Computed values

Compound, Symmetry, Theory, Volume [Å³ per atom]
WTa2CN2, P-6m2, DFT-r2SCAN, 11